Calculated properties

crystal	space group	case	functional	remark	result
Ba2AgTe4 (barium silver telluride)	No. 115	(1 1 2) face	r2SCAN	-	surface energy 0.38 J/m²
BIn7P8S8Zn8 (-4 1 2)	No. 1	-	r2SCAN	may be polar	surface energy 0.66 J/m²
Sc4InS6 (scandium indium sulfide)	No. 63	-	r2SCAN+rVV10	-	bulk modulus B 52 GPa
BaB2Se6	Cmce	(001) surface	r2SCAN	-	ionization energy 5.80 eV
Li2SrI4 (lithium strontium iodide)	No. 12	-	the study of doping limits (r2SCAN+rVV10, against HSE06's band edges)	-	n-type pinning energy below the CBM 0.62 eV; p-type doping limit relative to the valence band maximum 0.56 eV
V2Cr3Si3	Ibam	-	r2SCAN	-	bulk modulus B 121 GPa
Y5ZrN6	C2/m	neutral N vacancy	r2SCAN with the RPA's correction	-	formation energy of a neutral vacancy of the highest-electronegativity element, including the random phase approximation correction 4.17 eV
ScCoAl	Cmcm	(021) surface	r2SCAN	-	work function 3.47 eV
Cl4Rb2Se (2 1 3)	No. 139	-	r2SCAN	-	surface energy 0.12 J/m²
double perovskite MgO6Sr2U	-	-	HSE06	-	calculated min. direct gap 4.05 eV
Br4ClK5	No. 166	-	r2SCAN+rVV10	-	calculated band-gap energy 5.09 eV
Pd2Cu5Al	P4/mmm	-	r2SCAN	-	mean energy for a set of vacant lattice sites 0.96 eV
MnGa2I8	C2/m	-	r2SCAN+U+rVV10	-	density 4.68 g cm⁻³; formation energy ΔE_cp relative to the most competing phases 6 meV/atom
GeMg2N4Sn (1 2 0)	No. 31	-	r2SCAN	-	surface energy 1.69 J/m²
LiCdGe (lithium cadmium germanide)	No. 14	-	r2SCAN	-	atomic volume 20.7 Å³ per atom
Ca2MnTaO6 (calcium manganese tantalum oxide)	No. 2	-	r2SCAN	-	G 87 GPa; elastic modulus (E) 222 GPa
ThCoC2 (thorium cobalt carbide)	No. 38	-	r2SCAN	-	net spin moment 0.00 Bohr magnetons per atom
Ti47ReIn16	Cm	-	PBEsol	-	bulk modulus B 120 GPa
K3BS3	P21/c	-	r2SCAN+rVV10	-	G 10 GPa; elastic modulus (E) 25 GPa
Cd2GeP4Si	No. 82	-	HSE06	-	calculated min. direct gap 2.08 eV; calculated band gap with SOC 2.08 eV
rock-salt PbSe	No. 225	neutral Se vacancy (VSe), Se-rich regime	r2SCAN	-	ΔE_f 2.56 eV
RhSbSe	P213	-	r2SCAN	-	r2SCAN electronic dielectric constant 19.67
Ge4O9Sr	No. 150	N in an interstitial position (N(i))	r2SCAN	-	change in total magnetic moment of the cell on adding one N atom 1 Bohr magnetons
GdAg2Au intermetallic	No. 59	-	r2SCAN	-	density 11.65 g cm⁻³; formation energy ΔE_cp relative to the most competing phases 37 meV/atom; cohesive energy (E_coh) 3.71 eV per atom; N(E_F) 0.40 per eV per atom